Simulation summary

reaction 1/2 [Cu(iPr-amd)]2(g) + 1/2 [Al(N(CH3)2)3]2(g) → Cu(s) + Al(N(CH3)2)2(iPr-amd)(g) + CH3NCH2(g) + 1/2 H2(g), iPr-amd: N,N'-diisopropylacetamidinate; ωB97M(2) with measured sublimation enthalpies (remark: the same calculation in ωB97M-V missed its lab check); reaction enthalpy at 298 K: 0.84 eV